Gd-doped layered hexagonal GaN (33.3% of cation sites, layers held flat), on a wurtzite-phase (0001) template at +1% epitaxial strain, single quasirandom Ga32Gd16N48 supercell
functional: HSE06 on r2SCAN+rVV10 geometries
remark: not checked against measurements; 4f levels left out
ΔEv (Ev minus that of the wurtzite film, anion-referenced): 0.54 eV
bottom of the conduction band relative to that in the wurtzite film after aligning at the anion sites: 0.07 eV